[PBE+D3(BJ)] VBiC2 (R3m): heat of formation = 0.92 eV atom⁻¹